First-principles data

formula  space group  system  functional  remark  result
ZrN  Fm-3m  Cd on N's site, rich limits set by the pure elements or spontaneous vacancies, ignoring other compounds  optB86b-vdW on r²SCAN geometries  not checked against measurements  heat of solution of bulk cadmium at the Zr-rich limit 6.04 eV; heat of solution of bulk cadmium at the N-rich limit 8.86 eV
Bi interstitial in a-Ru₅₀Ti₅₀  -  relaxed from the largest voids, mean over sites  RPBE on r²SCAN geometries  not checked against measurements; a learned potential made the glass  heat of solution relative to bulk Bi 1.38 eV
Ni₂Al₃  P3̄m1  substitutional Ir on the Ni site, rich limits set by the pure elements or spontaneous vacancies, ignoring other compounds  RPBE on r²SCAN geometries  not checked against measurements  heat of solution of bulk iridium at the Ni-rich limit -0.46 eV; heat of solution of bulk iridium at the Al-rich limit -1.95 eV
titanium carbosilicide (Ti₃SiC₂)  P6₃/mmc  substitutional Ag on the Si site  PBEsol on r²SCAN geometries  not checked against measurements  solution energy of Ag relative to bulk Ag and bulk Si 1.76 eV
osmium (Os)  P6₃/mmc  substitutional Li  RPBE on r²SCAN geometries  not checked against measurements  dissolution energy of Li, referenced to bulk Li 1.22 eV
wolfram (W)  Pm3̄n  substitutional Sn, the lowest of the inequivalent sites  RPBE on r²SCAN geometries  not checked against measurements  dissolution energy of Sn, referenced to bulk Sn 1.72 eV
RhAl  Pm-3m  Pd on Rh's site  optB86b-vdW on r²SCAN geometries  not checked against measurements  solution energy of Pd relative to bulk Pd and bulk Rh 0.73 eV
ZrC  Fm-3m  Pd on Zr's site  RPBE on r²SCAN geometries  not checked against measurements  solution energy of Pd relative to bulk Pd and bulk Zr 5.23 eV
molybdenum hemicarbide (Mo₂C)  Pbcn  substitutional Sn on the Mo site  optB86b-vdW on r²SCAN geometries  not checked against measurements  solution energy of Sn relative to bulk Sn and bulk Mo 3.12 eV
divanadium nitride (V₂N)  P3̄1m  Cr interstitial  RPBE on r²SCAN geometries  not checked against measurements  dissolution energy of Cr, referenced to bulk Cr 4.39 eV
niobium subnitride (Nb₂N)  P3̄1m  O bound to the N vacancy, the lowest of the inequivalent N sites, O next to 6 Nb, including the vacancy's formation, O taken from H2O with release of H2, removed N referred to the pure element  RPBE on rescaled r²SCAN geometries  not checked against measurements  heat of solution without zero-point correction 1.77 eV; ΔE_sol (with r2SCAN ZPE correction) 1.56 eV
Ti₂CN  I4₁/amd  substitutional Fe on the Ti site, an ordered alloy  PBEsol on r²SCAN geometries  not checked against measurements  solution energy of Fe relative to bulk Fe and bulk Ti 4.19 eV
non-crystalline MgAl₂O₄  -  one N2 molecule, at one cell's lowest site, centred 2.23 Å from the nearest atom of the undisturbed glass, closest contact N to O 2.39 Å  rev-vdW-DF2 on r²SCAN+rVV10 geometries  not checked against measurements; a learned potential made the glass; bonds of the glass change  solution energy E_sol (gas-phase reference, negative = bound) 2.01 eV
an extra Nb atom in amorphous W36Si14N50  -  relaxed from the largest voids, mean over sites  PBEsol on r²SCAN geometries  not checked against measurements; a learned potential made the glass  heat of solution relative to bulk Nb -1.21 eV
cobalt metal (Co)  P6₃/mmc  P interstitial, ferromagnetic, most stable site, P next to 8 Co, P taken from P2 gas  r²SCAN on rescaled RPBE geometries  not checked against measurements; this functional tends to overestimate metals' moments  heat of solution without zero-point correction 1.28 eV; ZPE-corrected solution energy (ZPE from RPBE) 1.33 eV
trimolybdenum silicide (Mo₃Si)  Pm3̄n  S bound to the Si vacancy, S next to 12 Mo, including the vacancy's formation, S taken from H2S with release of H2, removed Si referred to the pure element  PBEsol on rescaled r²SCAN geometries  not checked against measurements  heat of solution without zero-point correction 2.50 eV; ΔE_sol (with r2SCAN ZPE correction) 2.40 eV
Ta2C  P-3m1  Sc on Ta's site, rich limits set by the pure elements or spontaneous vacancies, ignoring other compounds  PBEsol on r²SCAN geometries  not checked against measurements  heat of solution of bulk scandium at the Ta-rich limit 0.60 eV; heat of solution of bulk scandium at the C-rich limit -0.40 eV
one Au interstitial in carbon-doped oxide (SiCOH) with one in four bridges being CH₂  -  charge -1, Fermi level at mid-gap, mean over cells' lowest sites  PBEsol on r²SCAN geometries  not checked against measurements; the glass is a bond-switching model  heat of solution relative to bulk Au 2.64 eV; solution energy relative to an isolated Au atom -1.10 eV
tungsten monocarbide (WC)  P6̄m2  substitutional vanadium on the W site, rich limits set by the pure elements or spontaneous vacancies, ignoring other compounds  PBEsol on r²SCAN geometries  not checked against measurements  heat of solution of bulk vanadium at the W-rich limit 0.13 eV; heat of solution of bulk vanadium at the C-rich limit -0.36 eV
metallic silver (Ag)  Fm3̄m  Cl bound to a monovacancy, Cl next to 12 Ag, including the vacancy's formation, Cl taken from Cl2 gas  PBEsol on rescaled r²SCAN geometries  not checked against measurements  heat of solution without zero-point correction 0.13 eV; ΔE_sol (with r2SCAN ZPE correction) 0.13 eV
non-crystalline SnO₂  -  one Ar atom, at one cell's lowest site, centred 2.06 Å from the nearest atom of the undisturbed glass, closest contact Ar to O 2.70 Å  rev-vdW-DF2 on r²SCAN+rVV10 geometries  not checked against measurements; a learned potential made the glass; bonds of the glass change  solution energy E_sol (gas-phase reference, negative = bound) 2.17 eV
dimolybdenum nitride (Mo₂N)  I4₁/amd  substitutional Bi on the N site  RPBE on r²SCAN geometries  not checked against measurements; the host's order may not be its lowest; the perfect host can distort, which makes this less sure  solution energy of Bi relative to bulk Bi and N₂ 9.54 eV
hafnium diboride (HfB₂)  P6/mmm  substitutional Be on the B site, rich limits set by the pure elements or spontaneous vacancies, ignoring other compounds  PBEsol on r²SCAN geometries  not checked against measurements; may not be converged with the cell's size  heat of solution of bulk beryllium at the Hf-rich limit -0.78 eV; heat of solution of bulk beryllium at the B-rich limit 0.84 eV
Ti2AlN  P63/mmc  interstitial Cd  r2SCAN meta-GGA  not checked against measurements; it pushes an atom of Al off its site  dissolution energy of Cd, referenced to bulk Cd 3.07 eV